Formula, Symmetry, Case, Method, Remark, Result
Si(PO₄)(OH), C2/c, conduction-band electrons, r2SCAN + SOC, -, Seebeck coefficient S at T = 900 K and doping concentration 1e+18 cm⁻³ -542 μV K⁻¹; Seebeck coefficient S at T = 900 K and doping concentration 1e+19 cm⁻³ -346 μV K⁻¹; Seebeck coefficient S at T = 900 K and doping concentration 1e+20 cm⁻³ -162 μV K⁻¹
TaVO₅, Pnma, conduction-band electrons, r2SCAN + SOC, -, Seebeck coefficient S at T = 900 K and doping concentration 1e+18 cm⁻³ -645 μV K⁻¹; Seebeck coefficient S at T = 900 K and doping concentration 1e+19 cm⁻³ -448 μV K⁻¹; Seebeck coefficient S at T = 900 K and doping concentration 1e+20 cm⁻³ -257 μV K⁻¹; Seebeck coefficient S at T = 900 K and doping concentration 1e+21 cm⁻³ -103 μV K⁻¹
hexagonal lanthanum(III) hydroxide, -, conduction-band electrons, HSE06 + SOC, -, Seebeck coefficient S at T = 900 K and doping concentration 1e+18 cm⁻³ -572 μV K⁻¹; Seebeck coefficient S at T = 900 K and doping concentration 1e+19 cm⁻³ -375 μV K⁻¹; Seebeck coefficient S at T = 900 K and doping concentration 1e+20 cm⁻³ -187 μV K⁻¹; Seebeck coefficient S at T = 900 K and doping concentration 1e+21 cm⁻³ -53 μV K⁻¹
BaAgGaF6, P312, holes, r2SCAN + SOC, "The holes are so heavy that they may hop rather than move in bands, which the calculation assumes", Seebeck coefficient S at T = 900 K and doping concentration 1e+18 cm⁻³ 875 μV K⁻¹; Seebeck coefficient S at T = 900 K and doping concentration 1e+19 cm⁻³ 677 μV K⁻¹; Seebeck coefficient S at T = 900 K and doping concentration 1e+20 cm⁻³ 478 μV K⁻¹; Seebeck coefficient S at T = 900 K and doping concentration 1e+21 cm⁻³ 278 μV K⁻¹
Ba₂Ti₄O₉F₂, C2/m, conduction-band electrons, HSE06 + SOC, -, Seebeck coefficient S at T = 900 K and doping concentration 1e+18 cm⁻³ -752 μV K⁻¹; Seebeck coefficient S at T = 900 K and doping concentration 1e+19 cm⁻³ -553 μV K⁻¹; Seebeck coefficient S at T = 900 K and doping concentration 1e+20 cm⁻³ -354 μV K⁻¹; Seebeck coefficient S at T = 900 K and doping concentration 1e+21 cm⁻³ -153 μV K⁻¹
SrAg₂O₄, I4₁/a, p-type carriers, r2SCAN + SOC, "The undoped crystal's own electrons and holes change the coefficient by 10 μV/K or more up to 10¹⁹ per cm³ at 900 K, and the second set's often at heavier doping and lower temperature too. Those values hang on the gap, and on giving electrons and holes the same relaxation time. r2SCAN usually makes a gap too narrow. HSE06 gives these bands a gap of 2.47 eV; The holes are so heavy that they may hop rather than move in bands, which the calculation assumes", Seebeck coefficient S at T = 900 K and doping concentration 1e+18 cm⁻³ 377 μV K⁻¹; Seebeck coefficient S at T = 900 K and doping concentration 1e+19 cm⁻³ 681 μV K⁻¹; Seebeck coefficient S at T = 900 K and doping concentration 1e+20 cm⁻³ 493 μV K⁻¹; Seebeck coefficient S at T = 900 K and doping concentration 1e+21 cm⁻³ 295 μV K⁻¹
AgIn₂SbTe₂, I4̄m2, p-type carriers, r2SCAN + SOC, "The undoped crystal's own electrons and holes change the coefficient by 10 μV/K or more up to 10¹⁹ per cm³ at 300 K, up to 10¹⁹ at 600 K and up to 10²⁰ at 900 K, and the second set's often at heavier doping and lower temperature too. Those values, of which some even have their sign reversed, hang on the gap, and on giving electrons and holes the same relaxation time. r2SCAN usually makes a gap too narrow. HSE06 gives these bands a gap of 0.28 eV", Seebeck coefficient S at T = 900 K and doping concentration 1e+18 cm⁻³ -61 μV K⁻¹; Seebeck coefficient S at T = 900 K and doping concentration 1e+19 cm⁻³ 29 μV K⁻¹; Seebeck coefficient S at T = 900 K and doping concentration 1e+20 cm⁻³ 200 μV K⁻¹; Seebeck coefficient S at T = 900 K and doping concentration 1e+21 cm⁻³ 91 μV K⁻¹
3R-molybdenum diselenide, -, p-type carriers, HSE06 + SOC, -, Seebeck coefficient S at T = 900 K and doping concentration 1e+18 cm⁻³ 640 μV K⁻¹; Seebeck coefficient S at T = 900 K and doping concentration 1e+19 cm⁻³ 445 μV K⁻¹; Seebeck coefficient S at T = 900 K and doping concentration 1e+20 cm⁻³ 257 μV K⁻¹; Seebeck coefficient S at T = 900 K and doping concentration 1e+21 cm⁻³ 119 μV K⁻¹
CuAlZrS₄, Imma, conduction-band electrons, HSE06 + SOC, -, Seebeck coefficient S at T = 900 K and doping concentration 1e+18 cm⁻³ -454 μV K⁻¹; Seebeck coefficient S at T = 900 K and doping concentration 1e+19 cm⁻³ -331 μV K⁻¹; Seebeck coefficient S at T = 900 K and doping concentration 1e+20 cm⁻³ -166 μV K⁻¹
Cu₂HgSnTeSe₃, Cm, p-type carriers, r2SCAN + SOC, "The undoped crystal's own electrons and holes change the coefficient by 10 μV/K or more up to 10²⁰ per cm³ at 300 K, up to 10²⁰ at 600 K and up to 10²⁰ at 900 K, and the second set's often at heavier doping and lower temperature too. Those values, of which some even have their sign reversed, hang on the overlap, and on giving electrons and holes the same relaxation time. r2SCAN can close a real gap", Seebeck coefficient S at T = 900 K and doping concentration 1e+18 cm⁻³ -44 μV K⁻¹; Seebeck coefficient S at T = 900 K and doping concentration 1e+19 cm⁻³ -35 μV K⁻¹; Seebeck coefficient S at T = 900 K and doping concentration 1e+20 cm⁻³ 60 μV K⁻¹; Seebeck coefficient S at T = 900 K and doping concentration 1e+21 cm⁻³ 131 μV K⁻¹
Bi₂O₂(TeO₃), Aem2, conduction-band electrons, HSE06 + SOC, -, Seebeck coefficient S at T = 900 K and doping concentration 1e+18 cm⁻³ -606 μV K⁻¹; Seebeck coefficient S at T = 900 K and doping concentration 1e+19 cm⁻³ -408 μV K⁻¹; Seebeck coefficient S at T = 900 K and doping concentration 1e+20 cm⁻³ -211 μV K⁻¹; Seebeck coefficient S at T = 900 K and doping concentration 1e+21 cm⁻³ -29 μV K⁻¹
Sr2CaSnSe4, P2/m, electrons, r2SCAN + SOC, -, Seebeck coefficient S at T = 900 K and doping concentration 1e+18 cm⁻³ -677 μV K⁻¹; Seebeck coefficient S at T = 900 K and doping concentration 1e+19 cm⁻³ -479 μV K⁻¹; Seebeck coefficient S at T = 900 K and doping concentration 1e+20 cm⁻³ -285 μV K⁻¹; Seebeck coefficient S at T = 900 K and doping concentration 1e+21 cm⁻³ -117 μV K⁻¹